First-principles data

* RuPd5GeSi2 [Amm2]: MACE-MPA-0 (machine-learned potential) shear modulus (VRH average) 47.94 GPa, Hill-averaged Young's modulus 131.5 GPa, ν_VRH 0.371, polycrystalline longitudinal sound velocity 4.937 km s⁻¹, v_t (polycrystal) 2.235 km s⁻¹, θ_D from elastic constants 306.6 K
* cubic Sn7InPt4 [P-43m]: r²SCAN shear modulus (VRH average) 33.90 GPa, Hill-averaged Young's modulus 91.95 GPa, highest zone-center phonon frequency of the computed cell 178.5 1/cm, ν_VRH 0.356, polycrystalline longitudinal sound velocity 3.781 km s⁻¹, v_t (polycrystal) 1.787 km s⁻¹
* orthorhombic ordered MnFeIn0.5Ga1.5 [Fmmm]: r²SCAN (remark: not the ground state; doubtful) shear modulus (VRH average) 57.20 GPa, Hill-averaged Young's modulus 144.6 GPa, highest zone-center phonon frequency of the computed cell 265.7 1/cm, E_mix (ref. MnFeGa2 and MnFeIn2, both P4/mmm) 42.78 meV atom⁻¹, ν_VRH 0.264, polycrystalline longitudinal sound velocity 4.793 km s⁻¹
* ZnSb2Se [R3m]: PBEsol+D3 shear modulus (VRH average) 18.32 GPa, Hill-averaged Young's modulus 48.78 GPa, elastic stiffness coefficient c11 80.89 GPa, elastic stiffness coefficient c12 37.02 GPa, elastic stiffness coefficient c13 33.34 GPa, elastic stiffness coefficient c33 67.61 GPa
* monoclinic Sr4AsSe2I [P2/m]: B3LYP shear modulus (VRH average) 22.35 GPa, Hill-averaged Young's modulus 55.10 GPa, highest zone-center phonon frequency of the computed cell 162.5 1/cm, ν_VRH 0.233, polycrystalline longitudinal sound velocity 3.867 km s⁻¹, v_t (polycrystal) 2.283 km s⁻¹
* monoclinic Cu6Pt3Ni2Co [C2/m]: SevenNet-0 (machine-learned potential) shear modulus (VRH average) 45.64 GPa, Hill-averaged Young's modulus 126.9 GPa, highest zone-center phonon frequency of the computed cell 269.4 1/cm, E_mix (ref. CoPtCu2 and NiPtCu2, both R-3m) 7.423 meV atom⁻¹, ν_VRH 0.390, polycrystalline longitudinal sound velocity 4.541 km s⁻¹
* cubic InIrHfMg [F-43m]: LDA shear modulus (VRH average) 53.49 GPa, Hill-averaged Young's modulus 144.3 GPa, elastic stiffness coefficient c11 182.5 GPa, elastic stiffness coefficient c12 146.8 GPa, elastic stiffness coefficient c44 106.9 GPa
* hexagonal Al3CoMg2 [P6_3/mmc]: PET-OMat-S (machine-learned potential) shear modulus (VRH average) 48.77 GPa, Hill-averaged Young's modulus 122.6 GPa, elastic stiffness coefficient c11 140.6 GPa, elastic stiffness coefficient c12 56.36 GPa, elastic stiffness coefficient c13 48.33 GPa, elastic stiffness coefficient c33 168.9 GPa
* monoclinic BiMg2Li3O6 [C2/m]: PBEsol shear modulus (VRH average) 59.32 GPa, Hill-averaged Young's modulus 148.1 GPa, ν_VRH 0.248, polycrystalline longitudinal sound velocity 5.839 km s⁻¹, v_t (polycrystal) 3.379 km s⁻¹
* monoclinic CdNaClBr2 [P2_1/m]: PBEsol shear modulus (VRH average) 6.54 GPa, Hill-averaged Young's modulus 17.24 GPa, ν_VRH 0.318, polycrystalline longitudinal sound velocity 2.487 km s⁻¹, v_t (polycrystal) 1.286 km s⁻¹
* hexagonal Ag3CuTi2 [P-6m2]: EAM (force field) shear modulus (VRH average) 28.27 GPa, Hill-averaged Young's modulus 78.45 GPa, highest zone-center phonon frequency of the computed cell 293.8 1/cm, E_mix (ref. TiCu2 and TiAg2, both P6/mmm) 25.42 meV atom⁻¹, ν_VRH 0.387, polycrystalline longitudinal sound velocity 4.422 km s⁻¹
* rhombohedral cadmium cyanamide (CdCN2) [R-3m]: PET-OMAD-S (machine-learned potential) shear modulus (VRH average) 21.48 GPa, Hill-averaged Young's modulus 59.82 GPa, ν_VRH 0.392, polycrystalline longitudinal sound velocity 4.999 km s⁻¹, v_t (polycrystal) 2.105 km s⁻¹, θ_D from elastic constants 301.0 K
* Rb2InBiBr6 [R3]: PET-MAD-S 1.6 (machine-learned potential) shear modulus (VRH average) 5.66 GPa, Hill-averaged Young's modulus 14.97 GPa, elastic stiffness coefficient c11 23.10 GPa, elastic stiffness coefficient c12 13.18 GPa, elastic stiffness coefficient c13 10.43 GPa, elastic stiffness coefficient c33 15.84 GPa
* tetragonal PdPtNi2 [P4/mmm]: SevenNet-0 (machine-learned potential) shear modulus (VRH average) 58.26 GPa, Hill-averaged Young's modulus 159.7 GPa, elastic stiffness coefficient c11 257.8 GPa, elastic stiffness coefficient c12 175.1 GPa, elastic stiffness coefficient c13 192.2 GPa, elastic stiffness coefficient c33 221.3 GPa
* tetragonal Ag4Mg2La [I4/mmm]: PET-OMAD-S (machine-learned potential) shear modulus (VRH average) 21.11 GPa, Hill-averaged Young's modulus 57.02 GPa, elastic stiffness coefficient c11 99.75 GPa, elastic stiffness coefficient c12 63.92 GPa, elastic stiffness coefficient c13 32.09 GPa, elastic stiffness coefficient c33 116.7 GPa
* tetragonal GaCd2AgO4 [I-42m]: MACE-MPA-0 (machine-learned potential) shear modulus (VRH average) 20.10 GPa, Hill-averaged Young's modulus 55.98 GPa, elastic stiffness coefficient c11 117.5 GPa, elastic stiffness coefficient c12 88.40 GPa, elastic stiffness coefficient c13 79.00 GPa, elastic stiffness coefficient c33 83.90 GPa
* tetragonal CdAgY4 [P4/mmm]: MACE-MPA-0 (machine-learned potential) shear modulus (VRH average) 23.72 GPa, Hill-averaged Young's modulus 61.33 GPa, elastic stiffness coefficient c11 72.81 GPa, elastic stiffness coefficient c12 26.28 GPa, elastic stiffness coefficient c13 43.76 GPa, elastic stiffness coefficient c33 77.30 GPa
* monoclinic SnHgCu2Te3Se [Cm]: MACE-MPA-0 (machine-learned potential) shear modulus (VRH average) 15.61 GPa, Hill-averaged Young's modulus 41.68 GPa, highest zone-center phonon frequency of the computed cell 180.8 1/cm, E_mix (ref. Cu2HgSnTe4 and Cu2HgSnSe4, both I-42m) 2.209 meV atom⁻¹, ν_VRH 0.335, polycrystalline longitudinal sound velocity 3.158 km s⁻¹
* orthorhombic Al3P2As [Imm2]: PET-OMAD-S (machine-learned potential) shear modulus (VRH average) 40.04 GPa, Hill-averaged Young's modulus 102.5 GPa, ν_VRH 0.280, hardness (Vickers, empirical estimate) 6.046 GPa, polycrystalline longitudinal sound velocity 6.789 km s⁻¹, v_t (polycrystal) 3.755 km s⁻¹
* NaScCu2Cl6 [R-3]: PBEsol shear modulus (VRH average) 9.24 GPa, Hill-averaged Young's modulus 24.64 GPa, highest zone-center phonon frequency of the computed cell 314.5 1/cm, ν_VRH 0.334, polycrystalline longitudinal sound velocity 3.506 km s⁻¹, v_t (polycrystal) 1.751 km s⁻¹
* hexagonal CuZr6Si2 [P-62m]: PBEsol shear modulus (VRH average) 55.89 GPa, Hill-averaged Young's modulus 146.3 GPa, elastic stiffness coefficient c11 201.4 GPa, elastic stiffness coefficient c12 84.03 GPa, elastic stiffness coefficient c13 101.4 GPa, elastic stiffness coefficient c33 171.7 GPa
* tetragonal Sn4Sc7Zr [I-42m]: PET-OMat-S (machine-learned potential) shear modulus (VRH average) 34.64 GPa, Hill-averaged Young's modulus 88.58 GPa, elastic stiffness coefficient c11 129.8 GPa, elastic stiffness coefficient c12 21.04 GPa, elastic stiffness coefficient c13 37.32 GPa, elastic stiffness coefficient c33 154.2 GPa
* Ca2HgI4 [R-3m]: vdW-DF2 shear modulus (VRH average) 5.79 GPa, Hill-averaged Young's modulus 14.66 GPa, elastic stiffness coefficient c11 25.32 GPa, elastic stiffness coefficient c12 6.72 GPa, elastic stiffness coefficient c13 5.45 GPa
* tetragonal Al4PtPd [P4/mmm]: PET-OMAD-S (machine-learned potential) shear modulus (VRH average) 45.53 GPa, Hill-averaged Young's modulus 122.0 GPa, highest zone-center phonon frequency of the computed cell 330.9 1/cm, E_mix (ref. PdAl2 and PtAl2, both Fm-3m) 2.095 meV atom⁻¹, ν_VRH 0.340, polycrystalline longitudinal sound velocity 5.316 km s⁻¹